Formula & Space group & Case & expt. & Theory & Result \\
\hline
ordered GaSe$_{0.5}$S$_{0.5}$ & #187 & Ge substitutional on Ga (next to 1 Ga and 3 S), 1 in 16 & - & PBE+D3(BJ) & substitution energy 1.65 eV \\
beta-HgS & F-43m & (110) surface, 8.3 Å film & - & DFT-PBEsol & surface energy 0.22 J/m2 \\
AlB2-type ZrB2 & P6/mmm & - & formation enthalpy = -322.6 kJ/mol (single crystal, 298.15 K, recommended value) & SevenNet-l3i5 (machine-learned potential) & formation energy -1.00 eV/atom \\
Li$_2$Cr$_3$TeO$_8$ & #166 & In substitutional on Cr, 1 in 6 & - & DFT-PBEsol & substitution energy 1.42 eV \\